DFT results

According to HSE06 on r2SCAN geometries, a Ga atom (bonded to 5 O; 3.29 Å from the defect) at interstitial H (charge -1; as H on metal; nearest metals In at 1.8 Å, In at 3.0 Å, Ga at 3.1 Å, Ga at 3.2 Å and Ga at 3.2 Å) in amorphous InGaZnO_x (In/Ga/Zn molar ratio 1/4/1) (remark: such values missed their lab check; a learned potential made the glass; usually not the lowest form at this charge; includes a lasting rearrangement of the glass) has a nuclear quadrupole coupling constant C_Q of ⁷¹Ga of -9.7 MHz. At the HSE06 on r2SCAN geometries level, a Ga atom (bonded to 4 O at 1.81 to 1.86 Å) (the lower in coupling of 2 such) in amorphous Ga-Zn oxide (Ga:Zn = 5:1) (defect-free, quenched sample 4) (remark: such values missed their lab check; a learned potential made the glass) shows a nuclear quadrupole coupling constant C_Q of ⁷¹Ga of -22.2 MHz. At the LAK on r2SCAN geometries level, a Ga atom (bonded to 5 O; 3.52 Å from the defect) at an O vacancy (charge 0; the missing O was bonded to 3 Ga; nearest metals Ga at 1.7 Å, Ga at 2.2 Å, Ga at 2.2 Å, Ga at 3.4 Å and Ga at 3.5 Å) in amorphous In-Ga oxide (In:Ga = 1:5) (remark: such values missed their lab check; a learned potential made the glass; includes a lasting rearrangement of the glass) shows a nuclear quadrupole coupling constant C_Q of ⁷¹Ga of 12.4 MHz. At the LAK on r2SCAN geometries level, a Ga atom (bonded to 4 O; 3.03 Å from the defect) at an O vacancy (charge +2; the missing O was bonded to 3 Ga; nearest metals Ga at 2.4 Å, Ga at 2.7 Å, Ga at 2.8 Å, Ga at 3.0 Å and Ga at 3.0 Å) in glassy Ga2O3 (remark: such values missed their lab check; a learned potential made the glass) shows a nuclear quadrupole coupling constant C_Q of ⁷¹Ga of 24.8 MHz.